Computed values

compound	symmetry	functional	shortest O–H distance [Å]	shortest N–H distance [Å]	shortest C–N distance [Å]	shortest Ag–C distance [Å]	shortest Cr–N distance [Å]
triclinic Ag3Cr(NH3)6(CN)6·2H2O	P-1	r2SCAN+rVV10	0.97	1.02	1.16	2.04	2.07